Calculated properties

- a shorted capacitor of polar (Pca21) Hf0.5Zr0.5O2 (001) between O-ended RuO2(100) electrodes, 8 cation planes thick, ordered alloy, rutile RuO2 strained to fit the film, abrupt single-domain model, polarization counted from cubic fluorite, with 1 O removed for each outermost cation at its top interface: PBEsol on r2SCAN+rVV10 geometries (remark: not checked against measurements; an electrode reconstructed; sensitive to spin; such voltages were far off in lab checks, mostly with the wrong sign) built-in potential difference at zero D field (electron SBH, top minus bottom) -0.38 V
- thermal ALD of IrSi on Si-terminated IrSi(011) (axes b < a < c) from Ir(EtCp)(cod), then SiH3Cl, doses: 10 Pa for 2 s then 100 Pa for 10 s, with 5 s purges, cod: 1,5-cyclooctadiene: a mean-field microkinetic model on r2SCAN+rVV10//rev-vdW-DF2 (worse than guessing on published processes) (remark: this model missed its lab check; growth from the precursor alone may be false; the model has no sink for the precursor's carbon, so any that stays limits growth; some by-products' volatility is assumed; no growth of IrSi; that may be false, as this functional puts deposition too far uphill) net per-cycle Ir growth at 100 °C 0.00 atoms/nm², net per-cycle Si growth at 100 °C 0.00 atoms/nm²
- ZB gallium monoarsenide, interstitial Pd (Pd_i), in the lowest-energy configuration along its migration path: HSE06 hybrid DFT (remark: a rival form or path lies close; the same calculation in r2SCAN missed its lab check) V_rel (q = 0) 14.6 Å³
- zinc-blende carborundum, Co at the Si position (CoSi), 3C polytype, charge -2, spin 3/2, about Td symmetry, nucleus: Si with 4 C at 1.82 to 1.90 Å, 3.07 Å from the atom with the most spin, mean of 12 alike: PBEsol on HSE06 geometries N↑ − N↓ in the atom's Voronoi cell 0.024 electrons